Computed values

a free-standing (111) film of 6 cation layers cut from monoclinic (P21/c) HfO2, bare, doped with 1 Al for Hf and 1 interstitial H per 49 Å² cell, dopants in the outermost cation layer
functional: r2SCAN+rVV10
remark: not checked against measurements
mean change on doping in the bond vectors of cation layer 1, counted from the face near the dopants: 0.32 angstrom
mean change on doping in the bond vectors of cation layer 2, counted from the face near the dopants: 0.08 angstrom
mean change on doping in the bond vectors of cation layer 3, counted from the face near the dopants: 0.01 angstrom
mean change on doping in the bond vectors of cation layer 4, counted from the face near the dopants: 0.01 angstrom
mean change on doping in the bond vectors of cation layer 5, counted from the face near the dopants: 0.01 angstrom
mean change on doping in the bond vectors of cation layer 6, counted from the face near the dopants: 0.00 angstrom

substrate-free Hf₀.₅Zr₀.₅O₂ film 6 cation layers thick, cut parallel to the (1̄11) plane of the monoclinic P21/c crystal, Hf and Zr in alternate planes, bare, doped with 1 Ge for Hf per 44 Å² cell, dopants in the outermost cation layer
functional: r2SCAN+rVV10
remark: not checked against measurements
mean change on doping in the bond vectors of cation layer 1, counted from the face near the dopants: 0.54 angstrom
mean change on doping in the bond vectors of cation layer 2, counted from the face near the dopants: 0.19 angstrom
mean change on doping in the bond vectors of cation layer 3, counted from the face near the dopants: 0.07 angstrom
mean change on doping in the bond vectors of cation layer 4, counted from the face near the dopants: 0.03 angstrom
mean change on doping in the bond vectors of cation layer 5, counted from the face near the dopants: 0.01 angstrom
mean change on doping in the bond vectors of cation layer 6, counted from the face near the dopants: 0.01 angstrom

polar o-phase (Pca21) ZrO₂ (010) film with 6 layers of metal ions and vacuum on both sides, polar c axis, 2×1 surface cell (54 Å²), unpassivated, 2 Al_Zr + 1 V_O per cell, Al in the subsurface (second) cation layer
functional: r2SCAN+rVV10
remark: not checked against measurements
mean change on doping in the bond vectors of cation layer 1, counted from the face near the dopants: 0.34 angstrom
mean change on doping in the bond vectors of cation layer 2, counted from the face near the dopants: 0.49 angstrom
mean change on doping in the bond vectors of cation layer 3, counted from the face near the dopants: 0.14 angstrom
mean change on doping in the bond vectors of cation layer 4, counted from the face near the dopants: 0.04 angstrom
mean change on doping in the bond vectors of cation layer 5, counted from the face near the dopants: 0.01 angstrom
mean change on doping in the bond vectors of cation layer 6, counted from the face near the dopants: 0.01 angstrom

substrate-free HfO₂ film 6 cation layers thick, cut parallel to the (1̄11) plane of the monoclinic P21/c crystal, bare, Ti_Hf doping, 1 per 44 Å² cell, dopants in the middle of the film
functional: r2SCAN+rVV10
remark: not checked against measurements
dopant-induced mean bond-vector change of cation layer 1 (counted from each surface and averaged over both faces): 0.02 angstrom
dopant-induced mean bond-vector change of cation layer 2 (counted from each surface and averaged over both faces): 0.03 angstrom
dopant-induced mean bond-vector change of cation layer 3 (counted from each surface and averaged over both faces): 0.05 angstrom

freestanding (0001)-oriented α-Al₂O₃ (corundum structure, R3̄c) film 7 cation layers thick, In-doped, 1 In for Al per 78 Å² cell, dopants in the topmost cation plane, bare, 2 × 2 lateral supercell, indexing cell 4.8 × 4.8 × 13.0 Å
functional: r2SCAN+rVV10
remark: not checked against measurements
mean change on doping in the bond vectors of cation layer 1, counted from the face near the dopants: 0.07 angstrom
mean change on doping in the bond vectors of cation layer 2, counted from the face near the dopants: 0.03 angstrom
mean change on doping in the bond vectors of cation layer 3, counted from the face near the dopants: 0.01 angstrom
mean change on doping in the bond vectors of cation layer 4, counted from the face near the dopants: 0.00 angstrom
mean change on doping in the bond vectors of cation layer 5, counted from the face near the dopants: 0.00 angstrom
mean change on doping in the bond vectors of cation layer 6, counted from the face near the dopants: 0.00 angstrom

polar o-phase (Pca21) ZrO₂ (100) film with 6 layers of metal ions and vacuum on both sides, polar axis c, 1×2 cell, bare, doped with 2 N for O and 1 O vacancy per 51 Å² cell, dopants in the second cation layer
functional: r2SCAN+rVV10
remark: not checked against measurements; the doped film is only metastable
mean change on doping in the bond vectors of cation layer 1, counted from the face near the dopants: 0.60 angstrom
mean change on doping in the bond vectors of cation layer 2, counted from the face near the dopants: 0.49 angstrom
mean change on doping in the bond vectors of cation layer 3, counted from the face near the dopants: 0.18 angstrom
mean change on doping in the bond vectors of cation layer 4, counted from the face near the dopants: 0.07 angstrom
mean change on doping in the bond vectors of cation layer 5, counted from the face near the dopants: 0.04 angstrom
mean change on doping in the bond vectors of cation layer 6, counted from the face near the dopants: 0.02 angstrom

substrate-free HfO₂ film 6 cation layers thick, cut parallel to the (1̄11) plane of the monoclinic P21/c crystal, with 2 H2O taken up on each face, doped with 1 Si for Hf per 44 Å² cell, dopants in the second cation layer
functional: r2SCAN+rVV10
remark: not checked against measurements
mean change on doping in the bond vectors of cation layer 1, counted from the face near the dopants: 0.31 angstrom
mean change on doping in the bond vectors of cation layer 2, counted from the face near the dopants: 0.63 angstrom
mean change on doping in the bond vectors of cation layer 3, counted from the face near the dopants: 0.14 angstrom
mean change on doping in the bond vectors of cation layer 4, counted from the face near the dopants: 0.06 angstrom
mean change on doping in the bond vectors of cation layer 5, counted from the face near the dopants: 0.02 angstrom
mean change on doping in the bond vectors of cation layer 6, counted from the face near the dopants: 0.01 angstrom

polar o-phase (Pca21) Hf₀.₅Zr₀.₅O₂ (100) film with 6 layers of metal ions and vacuum on both sides, polar axis c, Hf and Zr in alternate planes, 1×2 cell, bare, doped with 1 La for Hf and 1 F for O per 51 Å² cell, dopants in the middle layers
functional: r2SCAN+rVV10
remark: not checked against measurements
dopant-induced mean bond-vector change of cation layer 1 (layers counted from the face with the higher vacuum level prior to doping): 0.11 angstrom
dopant-induced mean bond-vector change of cation layer 2 (layers counted from the face with the higher vacuum level prior to doping): 0.32 angstrom
dopant-induced mean bond-vector change of cation layer 3 (layers counted from the face with the higher vacuum level prior to doping): 0.20 angstrom
dopant-induced mean bond-vector change of cation layer 4 (layers counted from the face with the higher vacuum level prior to doping): 0.07 angstrom
dopant-induced mean bond-vector change of cation layer 5 (layers counted from the face with the higher vacuum level prior to doping): 0.02 angstrom
dopant-induced mean bond-vector change of cation layer 6 (layers counted from the face with the higher vacuum level prior to doping): 0.01 angstrom

polar o-phase (Pca21) Hf₀.₅Zr₀.₅O₂ (100) film with 6 layers of metal ions and vacuum on both sides, polar axis c, Hf and Zr in alternate planes, 1×2 cell, bare, doped with 1 Si for Hf per 51 Å² cell, dopants in the middle layers
functional: r2SCAN+rVV10
remark: not checked against measurements; includes the doped film's leaving its phase
dopant-induced mean bond-vector change of cation layer 1 (layers counted from the face with the higher vacuum level prior to doping): 0.33 angstrom
dopant-induced mean bond-vector change of cation layer 2 (layers counted from the face with the higher vacuum level prior to doping): 0.39 angstrom
dopant-induced mean bond-vector change of cation layer 3 (layers counted from the face with the higher vacuum level prior to doping): 0.43 angstrom
dopant-induced mean bond-vector change of cation layer 4 (layers counted from the face with the higher vacuum level prior to doping): 0.46 angstrom
dopant-induced mean bond-vector change of cation layer 5 (layers counted from the face with the higher vacuum level prior to doping): 0.53 angstrom
dopant-induced mean bond-vector change of cation layer 6 (layers counted from the face with the higher vacuum level prior to doping): 0.31 angstrom

free-standing rutile (P42/mnm) TiO₂(110) slab with 6 cation layers, 2×1 cell, bare, doped with 1 N for O and 1 F for O per 38 Å² cell, dopants in the outermost cation layer
functional: r2SCAN+rVV10
remark: not checked against measurements
mean change on doping in the bond vectors of cation layer 1, counted from the face near the dopants: 0.12 angstrom
mean change on doping in the bond vectors of cation layer 2, counted from the face near the dopants: 0.10 angstrom
mean change on doping in the bond vectors of cation layer 3, counted from the face near the dopants: 0.06 angstrom
mean change on doping in the bond vectors of cation layer 4, counted from the face near the dopants: 0.03 angstrom
mean change on doping in the bond vectors of cation layer 5, counted from the face near the dopants: 0.01 angstrom
mean change on doping in the bond vectors of cation layer 6, counted from the face near the dopants: 0.01 angstrom

substrate-free HfO₂ film 6 cation layers thick, cut parallel to the (1̄11) plane of the monoclinic P21/c crystal, adsorbate-free, 1 Mg substituted for Hf and 1 O removed per 44 Å² cell, Mg one cation layer below the outermost
functional: r2SCAN+rVV10
remark: not checked against measurements; includes a move of the O vacancy to the surface
mean change on doping in the bond vectors of cation layer 1, counted from the face near the dopants: 0.81 angstrom
mean change on doping in the bond vectors of cation layer 2, counted from the face near the dopants: 0.34 angstrom
mean change on doping in the bond vectors of cation layer 3, counted from the face near the dopants: 0.14 angstrom
mean change on doping in the bond vectors of cation layer 4, counted from the face near the dopants: 0.06 angstrom
mean change on doping in the bond vectors of cation layer 5, counted from the face near the dopants: 0.03 angstrom
mean change on doping in the bond vectors of cation layer 6, counted from the face near the dopants: 0.03 angstrom